Relaxed structures from a DFT study of interstitial Cu near the interface of SiO2 on Si(001) (model 2)

They can include metastable forms and reference structures, such as a clean host or a free molecule. Learned potentials proposed many of the starting structures, and made any amorphous part.

A periodic cell (CuH6O84Si167, net moment 1 μB), relaxed in HSE06:
258
Lattice="12.1738 0 0 0 12.1738 0 0.0833 -0.0539 29.9199" pbc="T T T"
H 12.104 8.158 0.066
Si 9.053 6.94 0.228
Si 7.034 10.743 0.548
Si 4.112 5.253 0.683
O 7.841 7.921 0.688
Si 0.939 0.402 0.832
O 8.604 5.566 0.95
Si 10.06 3.005 1.111
O 3.899 6.802 1.083
Si 11.151 7.745 1.108
H 3.533 1.226 1.169
Si 4.921 1.754 1.244
Si 0.019 4.095 1.235
O 2.053 11.427 1.164
Si 10.919 11.635 1.279
O 2.996 9.101 1.9
Si 7.318 8.843 1.956
Si 6.162 0.048 2.224
Si 1.138 2.335 2.302
Si 8.741 4.587 2.254
Si 4.75 3.759 2.379
Si 3.552 7.655 2.429
Si 9.933 1.144 2.497
Si 12.053 6.065 2.479
Si 11 9.647 2.48
Si 2.523 10.563 2.467
Si 6.746 4.27 3.549
Si 5.597 8.008 3.521
Si 7.941 0.658 3.644
Si 9.037 9.188 3.63
Si 4.365 11.496 3.621
Si 2.965 3.004 3.681
Si 1.801 6.676 3.706
Si 10.278 5.456 3.837
Si 0.645 10.218 3.836
Si 11.659 1.811 3.882
Si 6.141 6.129 4.901
Si 3.689 1.164 4.975
Si 7.32 2.474 4.995
Si 2.402 4.839 5.048
Si 9.643 7.351 5.05
Si 4.95 9.72 5.025
Si 8.502 10.993 5.025
Si 0.06 12.104 5.132
Si 10.982 3.652 5.164
Si 1.23 8.425 5.172
Si 5.5 1.826 6.349
Si 4.303 5.48 6.304
Si 1.907 0.562 6.416
Si 9.122 3.028 6.43
Si 7.864 6.704 6.409
Si 11.506 7.886 6.431
Si 3.113 9.091 6.399
Si 6.715 10.364 6.41
Si 10.347 11.538 6.405
Si 0.629 4.274 6.481
Si 6.108 0.014 7.743
Si 4.902 3.659 7.704
Si 3.694 7.272 7.739
Si 9.749 1.188 7.763
Si 1.263 2.403 7.76
Si 8.512 4.872 7.761
Si 12.151 6.09 7.811
Si 7.287 8.534 7.767
Si 10.947 9.726 7.778
Si 2.496 10.915 7.765
Si 7.933 0.581 9.118
Si 11.596 1.79 9.106
Si 3.09 3.034 9.092
Si 6.703 4.247 9.12
Si 10.328 5.465 9.148
Si 1.844 6.718 9.105
Si 5.477 7.915 9.128
Si 9.114 9.127 9.12
Si 0.635 10.331 9.101
Si 4.305 11.555 9.114
Si 2.469 4.874 10.421
Si 3.676 1.193 10.461
Si 7.306 2.392 10.466
Si 10.949 3.606 10.457
Si 6.118 6.098 10.465
Si 9.731 7.324 10.474
Si 1.244 8.538 10.492
Si 4.89 9.748 10.496
Si 8.533 10.942 10.5
Si 0.037 12.142 10.48
Si 0.634 4.25 11.741
Si 1.872 0.562 11.844
Si 5.49 1.758 11.832
Si 9.122 2.988 11.827
Si 4.29 5.477 11.79
Si 7.926 6.733 11.845
Si 11.549 7.96 11.82
Si 10.383 11.54 11.842
Si 3.062 9.171 11.863
Si 6.714 10.337 11.867
Si 1.247 2.436 13.098
Si 4.9 3.622 13.109
Si 8.489 4.85 13.115
Si 12.149 6.077 13.053
Si 3.734 7.324 13.137
Si 9.723 1.157 13.206
Si 7.377 8.565 13.254
Si 11.012 9.769 13.274
Si 2.462 10.952 13.322
Si 6.047 12.114 13.257
Si 1.806 6.752 14.32
Si 11.606 1.833 14.445
Si 3.082 3.01 14.437
Si 10.332 5.431 14.409
Si 6.689 4.238 14.485
Si 7.881 0.523 14.587
Si 5.557 7.89 14.559
Si 9.197 9.214 14.669
Si 0.625 10.394 14.727
Si 4.29 11.478 14.749
Si 2.376 4.911 15.588
Si 7.364 2.439 15.831
Si 10.931 3.624 15.785
Si 9.884 7.257 15.755
Si 3.657 1.274 15.923
Si 6.002 5.992 15.885
Si 1.345 8.442 15.903
Si 12.165 0.181 15.998
Si 4.936 9.548 16.122
Si 8.526 11.006 16.145
Si 3.921 5.967 16.946
Si 0.563 4.482 16.956
O 7.025 6.069 17.112
Si 11.796 7.401 17.067
Si 10.114 0.312 17.221
Si 5.524 2.003 17.168
Si 9.304 2.626 17.162
Si 1.799 0.948 17.328
Si 3.277 8.242 17.273
Cu 8.648 6.695 17.543
O 0.088 5.929 17.605
Si 6.795 10.01 17.55
O 5.242 3.354 18.017
H 2.159 11.995 18.223
O 5.96 0.883 18.254
O 11.469 8.209 18.441
Si 1.464 3.028 18.517
O 9.121 3.403 18.628
Si 4.225 4.438 18.652
O 3.016 8.501 18.881
Si 5.996 11.647 19.015
O 2.877 3.63 19.088
O 9.911 10.175 19.162
O 8.934 7.821 19.279
Si 7.385 8.519 19.393
Si 10.479 11.681 19.378
Si 10.346 8.67 19.47
O 4.514 11.361 19.612
O 6.309 7.343 19.69
O 0.464 2.928 19.788
O 12.041 11.698 19.852
O 4.936 5.048 19.969
Si 8.896 3.231 20.227
O 7.016 11.746 20.273
O 7.883 2.008 20.482
Si 2.936 8.319 20.489
O 9.615 0.083 20.619
H 7.469 9.347 20.609
Si 5.395 6.421 20.672
O 2.31 0.027 20.793
O 10.305 2.901 20.937
O 1.441 7.89 20.928
O 10.991 8.62 20.929
Si 8.1 0.501 21.014
O 8.243 4.519 20.972
O 4.053 7.265 21.022
Si 3.634 11.269 20.96
Si 11.886 2.757 21.193
O 3.216 9.736 21.192
Si 0.735 12.11 21.168
Si 12.205 7.889 21.713
O 0.151 1.314 21.766
O 11.715 6.36 21.816
O 6.28 5.961 21.955
O 4.528 11.711 22.22
O 0.113 3.844 22.298
Si 7.336 4.776 22.308
O 0.627 10.981 22.288
H 7.942 0.385 22.465
O 6.606 3.392 22.746
Si 12.003 5.274 22.963
O 0.105 8.63 23.157
O 8.245 5.213 23.581
Si 12.218 10.202 23.555
O 4.98 1.556 23.74
O 1.141 5.773 23.735
Si 4.599 -0.005 23.76
O 10.709 10.735 23.804
O 10.804 5.291 24.025
Si 6.114 2.632 24.09
O 3.153 11.909 24.433
Si 9.414 4.787 24.624
O 5.717 11.374 24.595
O 9.539 3.175 24.748
O 7.325 1.858 24.85
O 8.207 10.626 24.784
O 0.976 10.479 24.853
O 3.226 5.226 25.03
O 5.603 6.347 24.965
O 6.326 8.866 24.966
Si 9.723 11.09 25.035
O 5.466 3.739 25.056
O 9.653 0.532 25.226
Si 1.644 5.402 25.208
Si 6.723 10.382 25.35
Si 8.83 1.911 25.455
Si 4.736 5.091 25.498
Si 2.384 10.974 25.492
O 0.971 3.981 25.637
Si 6.039 7.592 25.895
O 3.304 9.71 25.897
O 9.184 5.464 26.078
O 1.267 6.623 26.206
O 10.307 10.185 26.237
O 2.906 2.447 26.561
O 7.362 7.236 26.747
O 0.445 1.563 26.849
Si 1.378 2.91 26.789
O 4.841 7.9 26.931
O 2.129 11.756 26.877
O 8.778 2.212 27.037
O 6.652 10.548 26.976
O 4.734 5.138 27.112
H 3.619 2.627 27.179
Si 8.265 6.017 27.291
Si 3.724 8.993 27.294
O 12.015 8.507 27.508
Si 1.084 7.431 27.597
Si 11.124 9.877 27.584
Si 0.896 0.229 27.685
O 7.298 4.799 27.768
O 2.419 8.293 27.935
O 12.001 11.21 27.863
O 5.422 2.904 28.097
O 1.169 3.693 28.169
Si 5.765 4.494 28.157
O 5.487 0.282 28.29
O 4.42 10.038 28.329
Si 5.828 10.86 28.365
O 9.292 0.153 28.528
O 9.134 6.579 28.541
Si 8.873 1.715 28.554
O 0.912 6.278 28.738
O 10.005 9.789 28.773
Si 5.854 1.662 29.057
O 1.276 0.725 29.18
O 7.447 1.803 29.299
Si 1.307 4.795 29.318
O 9.859 2.65 29.424
O 5.478 5.117 29.608
Si 9.399 11.09 29.605
O 2.867 4.746 29.797

A periodic cell (CuH6O84Si167, charge -1), relaxed in HSE06:
258
Lattice="12.1738 0 0 0 12.1738 0 0.0833 -0.0539 29.9199" pbc="T T T"
H 12.11 8.159 0.064
Si 9.06 6.939 0.225
Si 7.04 10.743 0.548
Si 4.121 5.256 0.684
O 7.849 7.92 0.688
Si 0.947 0.404 0.832
O 8.615 5.564 0.946
Si 10.068 3.007 1.116
O 3.911 6.807 1.083
Si 11.158 7.746 1.108
H 3.542 1.23 1.167
Si 4.93 1.757 1.246
Si 0.026 4.097 1.238
O 2.062 11.429 1.163
Si 10.927 11.636 1.28
O 3.007 9.106 1.897
Si 7.327 8.844 1.957
Si 6.17 0.05 2.225
Si 1.147 2.337 2.304
Si 8.751 4.59 2.256
Si 4.759 3.762 2.38
Si 3.563 7.66 2.429
Si 9.943 1.145 2.499
Si 12.062 6.068 2.48
Si 11.009 9.648 2.481
Si 2.532 10.566 2.468
Si 5.607 8.013 3.523
Si 7.951 0.659 3.646
Si 6.756 4.274 3.55
Si 9.045 9.191 3.632
Si 4.373 11.5 3.623
Si 2.975 3.008 3.682
Si 1.812 6.682 3.706
Si 10.287 5.46 3.838
Si 0.654 10.221 3.837
Si 11.669 1.814 3.885
Si 6.152 6.134 4.903
Si 3.7 1.17 4.978
Si 7.331 2.477 4.996
Si 2.413 4.846 5.048
Si 4.961 9.725 5.027
Si 8.513 10.996 5.029
Si 9.654 7.354 5.053
Si 0.07 12.107 5.136
Si 10.991 3.655 5.167
Si 1.241 8.431 5.175
Si 4.314 5.485 6.305
Si 1.918 0.569 6.419
Si 5.512 1.829 6.351
Si 9.131 3.032 6.434
Si 7.875 6.709 6.413
Si 11.518 7.891 6.435
Si 3.125 9.097 6.402
Si 6.725 10.369 6.414
Si 10.358 11.542 6.41
Si 0.64 4.282 6.481
Si 6.119 0.019 7.75
Si 4.918 3.664 7.704
Si 3.707 7.278 7.741
Si 9.758 1.192 7.769
Si 1.276 2.413 7.761
Si 8.523 4.876 7.766
Si 12.163 6.095 7.816
Si 7.297 8.539 7.771
Si 10.959 9.729 7.784
Si 2.511 10.922 7.77
Si 7.942 0.587 9.128
Si 11.607 1.804 9.104
Si 3.108 3.039 9.09
Si 6.713 4.254 9.127
Si 1.859 6.723 9.107
Si 5.488 7.919 9.134
Si 9.123 9.133 9.124
Si 0.65 10.336 9.104
Si 4.318 11.56 9.124
Si 10.338 5.472 9.152
Si 2.493 4.877 10.419
Si 0.05 -0.019 10.471
Si 3.691 1.203 10.469
Si 7.317 2.401 10.475
Si 10.958 3.615 10.464
Si 6.13 6.105 10.476
Si 9.739 7.331 10.479
Si 1.262 8.542 10.496
Si 4.904 9.75 10.506
Si 8.54 10.945 10.509
Si 0.656 4.258 11.73
Si 1.882 0.564 11.843
Si 5.503 1.769 11.847
Si 9.127 3.01 11.841
Si 4.304 5.484 11.804
Si 11.561 7.971 11.813
Si 10.398 11.561 11.832
Si 7.935 6.742 11.857
Si 3.081 9.163 11.877
Si 6.726 10.328 11.886
Si 12.165 6.081 13.032
Si 1.254 2.44 13.089
Si 4.926 3.637 13.131
Si 8.508 4.874 13.141
Si 9.729 1.169 13.205
Si 3.759 7.323 13.168
Si 7.397 8.562 13.286
Si 11.026 9.794 13.254
Si 2.474 10.953 13.321
Si 6.058 12.116 13.263
Si 1.804 6.77 14.318
Si 11.609 1.854 14.442
Si 3.089 3.01 14.428
Si 10.359 5.487 14.403
Si 6.705 4.275 14.526
Si 7.888 0.53 14.593
Si 5.592 7.853 14.609
Si 9.246 9.218 14.656
Si 0.635 10.396 14.72
Si 4.301 11.466 14.751
Si 2.306 4.89 15.557
Si 7.353 2.444 15.838
Si 10.893 3.644 15.765
Si 9.905 7.287 15.773
Si 3.653 1.267 15.911
Si 1.352 8.456 15.922
Si 12.166 0.187 15.979
Si 5.91 5.945 15.993
Si 4.956 9.536 16.133
Si 8.538 10.996 16.13
Si 0.518 4.478 16.942
Si 3.799 5.946 16.939
Cu 8.338 6.549 17.04
Si 11.793 7.411 17.061
Si 10.116 0.312 17.202
Si 5.507 1.995 17.167
Si 9.297 2.624 17.156
Si 1.793 0.951 17.313
Si 3.278 8.248 17.271
O 6.673 5.919 17.407
Si 6.823 9.977 17.546
O 0.103 5.934 17.59
O 5.182 3.317 18.038
O 5.962 0.859 18.228
H 2.152 11.999 18.21
Si 1.439 3.03 18.498
O 11.456 8.175 18.458
O 9.137 3.371 18.637
Si 4.19 4.437 18.647
O 3.028 8.505 18.886
Si 6.007 11.623 18.993
O 2.835 3.634 19.101
O 9.929 10.166 19.127
O 8.915 7.821 19.366
Si 7.395 8.484 19.4
Si 10.486 11.667 19.353
Si 10.315 8.645 19.465
O 4.521 11.349 19.601
O 6.274 7.366 19.744
O 0.422 2.91 19.759
O 12.045 11.7 19.847
O 4.894 5.047 19.968
Si 8.893 3.227 20.23
O 7.009 11.752 20.264
O 7.88 2.005 20.498
Si 2.934 8.317 20.489
O 9.618 0.078 20.592
H 7.406 9.386 20.57
Si 5.367 6.412 20.675
O 2.316 0.024 20.786
O 1.433 7.904 20.924
O 10.99 8.652 20.926
Si 3.64 11.263 20.945
Si 8.106 0.49 20.998
O 10.293 2.904 20.97
O 8.233 4.511 20.976
O 4.02 7.247 21.047
Si 11.878 2.757 21.181
O 3.221 9.734 21.198
Si 0.74 12.115 21.157
Si 12.193 7.908 21.697
O 0.162 1.321 21.762
O 11.707 6.376 21.813
O 6.243 5.928 21.965
O 4.529 11.716 22.211
O 0.127 3.856 22.273
Si 7.322 4.767 22.301
O 0.632 10.998 22.293
H 7.963 0.358 22.451
O 6.611 3.374 22.756
Si 11.999 5.279 22.943
O 0.104 8.636 23.153
Si 12.219 10.206 23.547
O 8.229 5.211 23.58
Si 4.597 -0.011 23.75
O 1.131 5.772 23.735
O 4.973 1.551 23.754
O 10.71 10.741 23.805
O 10.799 5.278 24.008
Si 6.111 2.624 24.096
O 3.153 11.902 24.429
Si 9.407 4.785 24.609
O 5.713 11.368 24.59
O 9.528 3.173 24.746
O 8.207 10.624 24.786
O 7.315 1.851 24.871
O 0.971 10.478 24.855
O 3.222 5.224 25.031
O 5.598 6.347 24.969
O 6.326 8.864 24.968
Si 9.724 11.091 25.033
O 5.462 3.736 25.059
O 9.65 0.532 25.234
Si 1.638 5.402 25.203
Si 6.722 10.381 25.345
Si 8.826 1.91 25.457
Si 4.732 5.089 25.495
Si 2.381 10.97 25.486
O 0.97 3.981 25.643
Si 6.039 7.59 25.895
O 3.302 9.706 25.898
O 9.187 5.464 26.069
O 1.266 6.623 26.205
O 10.305 10.186 26.238
O 2.907 2.442 26.563
O 7.363 7.234 26.746
Si 1.381 2.911 26.792
O 0.448 1.564 26.852
O 4.844 7.901 26.936
O 2.131 11.755 26.873
O 8.788 2.217 27.041
O 6.651 10.549 26.974
O 4.732 5.137 27.112
H 3.625 2.63 27.173
Si 8.27 6.014 27.283
Si 3.725 8.994 27.295
O 12.017 8.507 27.508
Si 1.085 7.431 27.596
Si 11.126 9.878 27.582
Si 0.901 0.228 27.683
O 7.3 4.799 27.762
O 2.421 8.292 27.937
O 12.004 11.21 27.863
O 5.425 2.904 28.096
O 1.179 3.691 28.174
Si 5.767 4.494 28.153
O 5.491 0.283 28.292
O 4.421 10.04 28.329
Si 5.831 10.861 28.364
O 9.298 0.156 28.531
O 9.137 6.576 28.536
Si 8.88 1.718 28.556
O 0.914 6.278 28.737
O 10.009 9.791 28.774
Si 5.859 1.664 29.059
O 1.283 0.723 29.179
O 7.452 1.806 29.297
Si 1.312 4.796 29.321
O 9.864 2.653 29.428
O 5.484 5.119 29.605
Si 9.405 11.092 29.608
O 2.873 4.753 29.799

A periodic cell (CuH6O84Si167, charge -1), relaxed in HSE06:
258
Lattice="12.1738 0 0 0 12.1738 0 0.0833 -0.0539 29.9199" pbc="T T T"
H 12.108 8.164 0.057
Si 9.06 6.94 0.22
Si 7.038 10.741 0.549
Si 4.117 5.254 0.68
O 7.848 7.92 0.685
Si 0.944 0.403 0.83
O 8.614 5.563 0.937
Si 10.062 3.006 1.106
O 3.907 6.804 1.08
Si 11.158 7.748 1.101
H 3.537 1.228 1.162
Si 4.925 1.755 1.243
Si 0.021 4.096 1.233
O 2.058 11.427 1.163
Si 10.924 11.636 1.278
O 3.002 9.103 1.896
Si 7.325 8.842 1.956
Si 6.164 0.048 2.225
Si 8.747 4.592 2.249
Si 1.142 2.336 2.3
Si 4.753 3.761 2.377
Si 3.559 7.657 2.428
Si 9.936 1.147 2.492
Si 12.061 6.069 2.472
Si 11.006 9.648 2.479
Si 2.527 10.563 2.468
Si 6.751 4.277 3.544
Si 5.602 8.013 3.522
Si 7.945 0.662 3.644
Si 9.043 9.192 3.63
Si 4.367 11.499 3.624
Si 2.968 3.009 3.68
Si 1.807 6.679 3.704
Si 10.285 5.466 3.829
Si 0.649 10.22 3.836
Si 11.66 1.816 3.88
Si 6.146 6.134 4.902
Si 3.691 1.17 4.977
Si 7.324 2.482 4.992
Si 4.956 9.724 5.029
Si 8.508 10.998 5.025
Si 2.405 4.843 5.051
Si 9.651 7.355 5.051
Si 0.061 12.108 5.131
Si 10.989 3.664 5.158
Si 1.235 8.428 5.172
Si 5.503 1.835 6.347
Si 4.306 5.486 6.305
Si 1.905 0.572 6.418
Si 9.128 3.047 6.42
Si 7.87 6.711 6.41
Si 11.514 7.889 6.436
Si 3.117 9.095 6.401
Si 6.722 10.371 6.413
Si 10.351 11.542 6.408
Si 0.631 4.281 6.487
Si 6.115 0.026 7.741
Si 9.761 1.21 7.748
Si 4.906 3.667 7.708
Si 3.697 7.276 7.743
Si 1.264 2.412 7.77
Si 8.517 4.881 7.765
Si 12.155 6.095 7.824
Si 7.295 8.54 7.77
Si 10.95 9.727 7.784
Si 2.495 10.922 7.761
Si 7.948 0.618 9.099
Si 11.593 1.8 9.116
Si 3.094 3.045 9.099
Si 6.705 4.259 9.124
Si 1.852 6.721 9.117
Si 5.482 7.92 9.129
Si 9.12 9.125 9.132
Si 0.638 10.337 9.105
Si 4.304 11.568 9.103
Si 10.328 5.474 9.16
Si 2.479 4.878 10.441
Si 3.682 1.2 10.463
Si 7.314 2.41 10.472
Si 10.942 3.615 10.474
Si 6.123 6.108 10.475
Si 9.725 7.321 10.506
Si 1.245 8.543 10.499
Si 4.892 9.762 10.48
Si 8.562 10.985 10.463
Si 0.034 12.146 10.487
Si 0.632 4.261 11.75
Si 1.871 0.575 11.841
Si 5.493 1.782 11.833
Si 4.304 5.486 11.811
Si 11.559 7.954 11.839
Si 6.732 10.412 11.794
Si 9.111 3.018 11.856
Si 7.907 6.737 11.883
Si 3.07 9.184 11.859
Si 10.39 11.53 11.859
Si 1.246 2.445 13.101
Si 4.924 3.632 13.132
Si 12.141 6.068 13.082
Si 3.729 7.34 13.146
Si 9.72 1.158 13.204
Si 8.47 4.857 13.191
Si 7.408 8.676 13.172
Si 6.048 12.132 13.244
Si 10.998 9.744 13.306
Si 2.45 10.962 13.312
Si 1.809 6.759 14.335
Si 11.606 1.828 14.442
Si 3.081 3.043 14.43
Si 10.322 5.47 14.455
Si 5.551 8.142 14.461
Si 7.898 0.461 14.582
Si 6.691 4.161 14.578
Si 9.208 9.113 14.708
Si 0.635 10.367 14.729
Si 4.264 11.537 14.728
O 6.411 7.078 15.329
Si 2.437 4.942 15.611
Si 7.384 2.344 15.845
Si 10.941 3.626 15.773
Si 3.645 1.313 15.909
Si 9.721 7.153 15.931
Si 1.322 8.416 15.938
Si 12.168 0.158 15.975
Si 4.873 9.647 16.123
Si 8.546 10.946 16.121
Si 6.282 5.726 16.294
Si 0.586 4.492 16.93
Si 4.018 5.944 16.989
Si 11.724 7.377 17.053
Si 10.124 0.272 17.201
Si 5.522 1.969 17.181
Si 9.332 2.591 17.152
Si 1.79 0.936 17.304
Cu 8.283 5.993 17.283
Si 3.291 8.229 17.258
Si 6.794 9.971 17.507
O 0.098 5.92 17.589
O 5.228 3.321 18.033
H 2.178 11.989 18.196
O 5.909 0.841 18.276
Si 1.437 3.007 18.489
O 11.423 8.154 18.457
O 9.139 3.358 18.632
Si 4.189 4.385 18.685
O 3.035 8.5 18.873
Si 6.013 11.588 19.001
O 2.851 3.556 19.108
O 9.906 10.15 19.155
Si 7.335 8.417 19.33
O 8.879 7.816 19.371
Si 10.493 11.643 19.355
Si 10.291 8.626 19.472
O 6.276 7.191 19.561
O 4.542 11.274 19.623
O 0.407 2.921 19.744
O 12.056 11.668 19.838
O 4.886 4.951 20.035
Si 8.9 3.198 20.228
O 7.043 11.708 20.252
O 7.882 1.979 20.492
Si 2.942 8.294 20.473
H 7.209 9.262 20.537
O 9.64 0.075 20.596
Si 5.383 6.36 20.637
O 2.331 -0.01 20.777
O 1.446 7.86 20.91
O 10.987 8.617 20.924
Si 8.12 0.464 20.994
O 10.295 2.877 20.973
O 8.243 4.492 20.959
O 4.065 7.24 20.998
Si 3.647 11.221 20.956
Si 0.753 12.092 21.144
Si 11.884 2.742 21.172
O 3.211 9.697 21.216
O 0.185 1.307 21.737
Si 12.203 7.881 21.685
O 11.714 6.351 21.808
O 6.294 5.958 21.929
O 4.533 11.682 22.221
O 0.128 3.833 22.274
Si 7.341 4.77 22.287
O 0.635 10.986 22.289
H 7.967 0.334 22.446
O 6.604 3.391 22.743
Si 12.008 5.26 22.941
O 0.12 8.619 23.137
Si 12.225 10.187 23.539
O 8.25 5.205 23.566
O 4.981 1.544 23.729
O 1.144 5.755 23.726
Si 4.601 -0.017 23.752
O 10.715 10.717 23.801
O 10.814 5.267 24.014
Si 6.113 2.624 24.078
O 3.156 11.905 24.432
Si 9.418 4.777 24.607
O 5.718 11.372 24.602
O 9.537 3.166 24.743
O 7.322 1.85 24.845
O 0.979 10.463 24.846
O 8.209 10.615 24.782
O 3.228 5.222 25.031
O 5.607 6.338 24.96
O 6.325 8.861 24.964
Si 9.727 11.08 25.025
O 5.46 3.726 25.052
O 9.653 0.523 25.218
Si 1.643 5.394 25.2
Si 6.726 10.376 25.347
Si 8.829 1.901 25.446
Si 4.739 5.082 25.491
Si 2.384 10.964 25.482
O 0.979 3.971 25.639
Si 6.04 7.584 25.888
O 3.31 9.702 25.891
O 9.187 5.458 26.064
O 1.264 6.617 26.197
O 10.306 10.182 26.237
O 2.911 2.431 26.572
O 7.364 7.229 26.74
O 0.451 1.557 26.848
Si 1.385 2.903 26.791
O 4.843 7.891 26.927
O 2.128 11.743 26.87
O 8.779 2.201 27.029
O 6.657 10.541 26.976
O 4.741 5.131 27.106
H 3.629 2.635 27.176
Si 8.272 6.011 27.28
Si 3.727 8.986 27.288
O 12.017 8.503 27.502
Si 1.084 7.426 27.588
Si 11.125 9.873 27.581
Si 0.902 0.221 27.682
O 7.305 4.794 27.763
O 2.421 8.286 27.927
O 12.003 11.205 27.862
O 5.427 2.9 28.095
O 1.173 3.687 28.17
Si 5.771 4.49 28.153
O 5.489 0.277 28.288
O 4.425 10.031 28.323
Si 5.833 10.855 28.363
O 9.298 0.151 28.527
Si 8.877 1.711 28.549
O 9.138 6.577 28.53
O 0.912 6.274 28.73
O 10.008 9.786 28.772
Si 5.857 1.657 29.056
O 1.283 0.718 29.176
O 7.45 1.798 29.293
Si 1.31 4.793 29.316
O 9.859 2.652 29.417
O 5.482 5.117 29.602
Si 9.404 11.089 29.606
O 2.871 4.751 29.79
